Calculated properties

OFR2 predicts that Bi2CsF7 (100) (#65) (14.5 Å thick film) has an ionization energy of 6.36 eV. r²SCAN+SOC predicts that Zr2HfN (010) (#71) (6.6 Å thick film) has an electron work function of 3.46 eV. r²SCAN+SOC gives a Pb dopant on an Al site (Pb_Al) in AlBa3O5 (#140) (on 1 of 8 sublattice sites) a density of states within about 0.4 eV of the Fermi energy of 0.757 states/eV per atom. DFT-PBEsol predicts that a (110) slab of CoCaLiH6 (~9 Å thick, outermost H replaced by F) has an ionization energy of 5.11 eV. DFT (r2SCAN) predicts that Ag3Sr2BaO6 (#12) has a formation enthalpy of -1.64 eV/atom. r²SCAN+rVV10 predicts that a Sb dopant on a Sn site (Sb_Sn) in SnFeAg2Se4 (#31) (on 1 of 4 sublattice sites) (remark: doubtful: the moment doesn't fit the electron count, so bands are partly filled on this k-mesh) has a net spin magnetisation per cell of 0.853 Bohr magnetons and a maximum site-projected spin moment of 3.455 Bohr magnetons. DFT (r2SCAN) gives Al4AgNi3 (110) (#123) (10.2 Å thick film) a density of states within about 0.2 eV of the Fermi energy of 0.370 states/eV per atom. DFT (r2SCAN) gives a neutral vacant Pt site (Va_Pt) in Ni3Pt3Hf2 (#194) (48-atom simulation cell, with respect to the elemental phases) a formation energy of 2.50 eV. DFT (r2SCAN) gives InAlPt2Ta2 (#115) a theoretical electronic band gap of 0.97 eV. DFT (r2SCAN) predicts that S substituting for Cl (site 1 of 2) in FrAuCl3 (I4/mmm) (1 in 24) has an a-axis length of 7.601 Å, a cell length c of 11.03 Å, an average distance from the dopant site to its nearest neighbor of 2.199 Å and a ΔV/V (per-atom volumes) of 0.500 %. DFT-PBEsol predicts that BaSi (010) (#62) (10.2 Å thick film) has a surface formation energy of 0.65 J m⁻². DFT (r2SCAN) gives a vanadium dopant on a Cu site in Cu3N (#221) (on 1 of 24 sublattice sites) (remark: doubtful: the moment doesn't fit the electron count, so bands are partly filled on this k-mesh) a net spin magnetisation per cell of 2.741 Bohr magnetons and a maximum site-projected spin moment of 1.728 Bohr magnetons. BLYP gives SnCo4Mn4Ti4Ge3 (#215) (remark: doubtful: the gap is so narrow that the bands may be crossed or inverted) a theoretical electronic band gap of 0.07 eV. DFT-PBEsol gives substitutional bismuth in aluminum (Al) (I4/mmm, no. 139) (1 in 36) a substitution energy of 1.45 eV. DFT-PBEsol predicts that V2Ni10AsP (I4/mmm) has a net spin moment of 0.13 Bohr magnetons per atom. DFT-PBEsol predicts that a Hf dopant on a Ba site (Hf_Ba) in Au2CaBa (#123) (on 1 of 8 sublattice sites) has a density of states within about 0.4 eV of the Fermi energy of 0.613 states/eV per atom. BEEF-vdW predicts that a neutral vacant S site (Va_S) in tavorite FeLiSO4F (#2) (periodic cell with 32 atoms) (remark: doubtful: a reported test of magnetic order or of stability may not show what is said of it) has a net spin magnetisation per cell of 0.001 Bohr magnetons and a maximum site-projected spin moment of 3.901 Bohr magnetons. DFT (r2SCAN) gives B3NPAs (010) (#8) (7.4 Å thick film) an average nearest-neighbor distance of 1.709 Å, a z_max − z_min of the slab's atomic positions of 6.537 Å and a shortest interatomic contact of 1.435 Å. DFT (r2SCAN) gives a Co dopant on a Ni site (Co_Ni) in NiLaSrO4 (#107) (on 1 of 5 sublattice sites) a net spin magnetisation per cell of 4 Bohr magnetons and a maximum site-projected spin moment of 0.998 Bohr magnetons. DFT-PBEsol gives the (010) surface of AgCuAu2Sn2 (Cmme) (19.9 Å film) a density of states within about 0.2 eV of the Fermi energy of 0.372 states/eV per atom. DFT (r2SCAN) gives AlRhIrMg (110) (#216) (4.3 Å thick film) an electron work function of 4.47 eV. hybrid DFT (HSE06) predicts that SnSiBi2Te6 (#157) has a theoretical electronic band gap of 0.79 eV. hybrid DFT (HSE06) predicts that GaFeCsF6 (11-20) (#149) (10.8 Å thick film) has a net spin moment of 0.44 Bohr magnetons per atom. hybrid DFT (HSE06) gives the (11-20) surface of In2Al3P5 (R3m) (4.0 Å film) a theoretical minimum direct band gap of 2.944 eV.